Calculated properties

| Compound | Space group | Method | Result |
|---|---|---|---|
| Ca8PdAu2 | C2/m | r²SCAN | DOS(EF) 0.63 per eV per atom |
| Sr2Ag3ZnSn4 | P-4m2 | r²SCAN | wavelength at the reflectance minimum 610 nm; dip reflectance 42 % |
| Fe3(SO4)2(OH)5·2H2O | P1 | r2SCAN+U+rVV10 | highest spin moment in any atom-centred sphere 4.02 Bohr magnetons |
| Au4 Cu2 Ge1 | Cmmm | r²SCAN | formation energy 0.06 eV per atom |
| CeAm2O4 | Pbam | r2SCAN+U | absolute value of the spin moment μS at the Ce site (SOC included) 0.92 Bohr magnetons; absolute value of the spin moment μS at the Am site (SOC included) 5.49 Bohr magnetons; net μ_spin (SOC) 13.67 μB per formula unit |
| C11H12N2O | P21 | r2SCAN+rVV10 shifted to the HSE06 gap | refractive index nb at 589 nm 1.62; refractive index along the a axis at 589 nm 1.83; refractive index at 589 nm normal to the ab plane 1.90 |
| Ca1 Cu1 Pt1 Y1 | F-43m | r²SCAN | D(EF) with spin-orbit interaction 0.53 per eV per atom; cohesive energy per atom with spin-orbit coupling (SOC) 4.43 eV per atom |
| Y3Cu2In9 | Immm | r²SCAN | electron occupation of the 5p subshell per indium atom 2.2; EF-referenced center of mass of the occupied In 5p partial DOS -3.33 eV |
| C7H3NO4Pb | P21/c | r2SCAN+rVV10 shifted to the HSE06 gap | refractive index (589 nm, 40° from c) 1.77; refractive index nb at 589 nm 1.97; n (λ = 589 nm, E at 15° to a) 2.03 |
| Cr1 Ni3 Se4 | P-43m | r²SCAN | nickel 3d density of states at the Fermi energy per eV per nickel atom 1.00; chromium 3d density of states at the Fermi energy per eV per chromium atom 0.65; selenium 4p density of states at the Fermi energy per eV per selenium atom 0.42 |
| Hf1 I6 Na2 | R-3 | r2SCAN+rVV10 | m* of holes parallel to the (001) plane 1.9 m_e; hole effective mass along [001] 0.39 m_e |
| Ca2 Ir3 | Immm | r²SCAN | magnetic moment 0.00 Bohr magnetons per atom |
| Al(HPO4)(H2PO4)·H2O | P21/c | r2SCAN+rVV10 shifted to the HSE06 gap | n(0) 1.56; ion-clamped dielectric constant 2.43; index of refraction at 589 nm 1.57; birefringence in the long-wavelength limit 0.026; birefringence Δn at 589 nm 0.027; Abbe coefficient 95 |
| Cs2HgZn2Se4 | C2/m | HSE06 | calculated VBM–CBM gap 1.69 eV |
| C1 F3 N3 O2 S1 | P21/c | r2SCAN+rVV10 | hole band mass in a direction inclined at 3° to [001] 8.6 m_e; mh* (∥ b) 13 m_e; hole effective mass mh* at 3° from the (100) normal 25 m_e |
| O7 Re1 Y3 | C2221 | r2SCAN shifted to the HSE06 gap | calculated absorption threshold measured from the band-gap energy 0.18 eV; E_onset (direct absorption, α = 10/μm) 3.16 eV; direct absorption coefficient at 589 nm 1.7 per μm; ideal solar conversion efficiency of a 0.5 micron thick PV cell without phonon-assisted absorption 15.8 % |